First-principles data

the reaction Ir(cod)(Cp)* → Ir(Cp)* + cod* on Ir(211), cod: 1,5-cyclooctadiene | harmonic transition-state theory on r2SCAN+rVV10//rev-vdW-DF2 (remark: the same calculation in rev-vdW-DF2 missed its lab check on barriers; a lower path, on which other bonds change too, may exist; only an estimate, as no saddle converged) | log10 k_fwd (s⁻¹) at 200 °C: -28.4 | log10 k_fwd (s⁻¹) at 300 °C: -20.8 | log10 k_fwd (s⁻¹) at 400 °C: -15.5 | log10 of the reverse rate constant in s⁻¹ at 300 °C, per site at unit coverages: -54.9 | reactive sticking coefficient at 300 °C (log10): -16.5
cleavage of a bond to H in BHOCH(CH2N(CH3)2)(CH3)* forming BOCH(CH2N(CH3)2)(CH3)* and H* on nickel (111) | harmonic transition-state theory on r2SCAN+rVV10//rev-vdW-DF2 (remark: the same calculation in rev-vdW-DF2 missed its lab check on barriers) | log10 k_fwd (s⁻¹) at 200 °C: 12.5 | log10 k_fwd (s⁻¹) at 300 °C: 12.7 | log10 k_fwd (s⁻¹) at 400 °C: 12.9 | log10 of the reverse rate constant in s⁻¹ at 300 °C, per site at unit coverages: 9.6